{"compound": "the gas-phase ion-pair formation e⁻ + GeFI2 → GeFI⁺ + I⁻ + e⁻", "method": "B2GP-PLYP-D3(BJ)//ωB97X-D3(BJ)", "remark": "not checked against measurements", "thermochemical threshold at 0 K [eV]": 7.31}